{"compound": "alpha-oxygen", "system": "under 4.5 GPa", "method": "HISS", "electron effective mass [electron masses]": 1.37}
{"compound": "C10H10Br4", "space_group": "No. 14", "system": "under 4 GPa", "method": "MACE-MPA-0+D3(BJ) (machine-learned potential)", "lowest optical phonon at the zone centre (negative if imaginary) [cm⁻¹]": 37.83}
{"compound": "K2AlInSb2", "space_group": "No. 8", "method": "PET-MAD-S 1.6 (machine-learned potential)", "bulk modulus [GPa]": 23}
{"compound": "HgCdSeTe", "space_group": "No. 115", "method": "HSE06", "calculated band gap [eV]": 0.54}
{"compound": "M'-yttrium orthotantalate", "system": "under +1.2% shear between [100] and [010]", "method": "GGA-PBEsol", "energy relative to the unstrained cell [meV/atom]": 0.397, "shear stress [GPa]": 0.876}
{"compound": "CBrN", "space_group": "No. 59", "system": "under 1.5 GPa", "method": "HSE06+D3", "lattice constant a [Å]": 3.817, "lattice constant b [Å]": 5.649, "lattice constant c [Å]": 5.670, "density [g/cm³]": 2.878, "mean distance to the nearest neighbour [Å]": 1.362, "mean distance from the Br site to its first shell of neighbours [Å]": 1.772}
{"compound": "delafossite CuAlO2", "space_group": "R-3m", "method": "AM05", "calculated band gap [eV]": 1.94}
{"compound": "Sc2Ni8ZnAu", "space_group": "No. 115", "method": "r²SCAN", "volume [Å³ per atom]": 12.7}
{"compound": "Ba2SrV2O8", "space_group": "No. 166", "method": "GW (G0W0 from r2SCAN)", "calculated band gap [eV]": 6.33}
{"compound": "Ga2Al3P5", "space_group": "No. 160", "system": "+3.6% uniaxial deformation along [11-20]", "method": "GGA-PBEsol", "hole mass (harmonic mean over directions) [m_e]": 0.285, "energy relative to the unstrained cell [meV/atom]": 9.842, "uniaxial stress, positive in tension [GPa]": 4.293}
{"compound": "KTlHg2Sb2", "space_group": "No. 164", "method": "vdW-DF2", "lowest optical phonon at the zone centre (negative if imaginary) [cm⁻¹]": 16.84}
{"compound": "La2ScInO6", "space_group": "P21/c", "system": "at 3 GPa", "method": "GGA-PBEsol", "volume [Å³ per atom]": 13.3}